Computed values

MgSiO₃ post-perovskite (Cmcm), C substitutional on O (site 2 of 2), substituted fraction x = 1/36 / r2SCAN+D3(BJ)-ATM / energy of substitution 8.5 eV
In₃Ga₃AlP₇ (R3m), Zn substitutional on In (site 3 of 3), substituted fraction x = 1/9 / HSE06 hybrid DFT / energy of substitution 0.8 eV